scalar-relativistic r²SCAN run on isolated neutral K–Ba atom pair, lowest electronic state found finished: E(next) − E(lowest) for the electron configurations found at R = 3 Å = 0.23 eV, E(next) − E(lowest) for the electron configurations found at R = 3.25 Å = 0.31 eV, E(next) − E(lowest) for the electron configurations found at R = 3.5 Å = 0.13 eV, E(next) − E(lowest) for the electron configurations found at R = 3.75 Å = 0.03 eV
scalar-relativistic r²SCAN run on isolated neutral In–Re atom pair, lowest electronic state found finished: E(next) − E(lowest) for the electron configurations found at R = 1.6 Å = 0.13 eV, E(next) − E(lowest) for the electron configurations found at R = 2.2 Å = 0.45 eV, E(next) − E(lowest) for the electron configurations found at R = 2.4 Å = 0.08 eV